Calculated properties

According to GGA-PBEsol, CdZnSi2O6 (R3) (+1% uniaxial strain along [1-100]) has an effective mass of electrons of 0.32 m0.
According to PET-OMAD-S+D3(BJ) (machine-learned potential), orthorhombic In2AlSb3 (No. 20) has a volume per atom of 31.5 Å³ per atom.
At the GGA-PBEsol level, Pb4SnSe5 (I4/mmm) (+1.6% biaxial strain in the (001) plane) shows an E(ε) − E(0) of 6.071 meV per atom and a mean biaxial stress (tension positive) of 2.110 GPa.
At the HSE level, tetragonal MgMnSe2 (No. 115) shows a maximum spin magnetic moment on a single atom of 4.362 μB.
According to HSE, Sb2Sr2CdFe2O8 (I4/mmm) has a calculated energy gap of 0.00 eV.
At the GGA-PBE level, zabuyelite (Li2CO3) (under biaxial strain of -2.25% in the (100) plane, other dimensions fixed) shows a min. optical phonon freq. at Γ (imag. as negative) of 95.17 cm-1, a one-third of the trace of the high-frequency dielectric tensor of 2.427 and an orientationally averaged refractive index in the long-wavelength limit of 1.558. As measured, unstrained Li2CO3 (monoclinic, C2/c) has a refractive index of 1.43 (at 589 nm, lower of two listed values).
According to SevenNet-l3i5+D3(BJ) (machine-learned potential), rhombohedral ScSbSe2Te (No. 160) has a min. optical phonon freq. at Γ (imag. as negative) of 55.42 cm-1.
According to SevenNet-l3i5 (machine-learned potential), tetragonal MgZnO2 (No. 123) has a volume per atom of 9.9 Å³ per atom.
According to PBE+D3(BJ), rhombohedral SnBi2P2I2 (No. 160) (external pressure of 3 GPa) has an average DOS within approximately ±0.2 eV of the Fermi level of 0.516 states/eV per atom.
According to GFN1-xTB (tight binding), hexagonal ZrMoSe4 (No. 187) (remark: doubtful: it relaxed to a cell whose proportions differ from the given one's by over 8%) has a c33 of 68.48 GPa, a c44 of 3.60 GPa and a Hill-averaged Poisson ratio of 0.349.
According to HSE06@PBE, triclinic PdPtSe4O10 (No. 2) has a calculated energy gap of 2.21 eV.
At the PET-OMat-S (machine-learned potential) level, cubic LuYCo4 (No. 216) (under uniaxial strain of +1% in the [110] direction) shows a volume per atom of 15.0 Å³ per atom.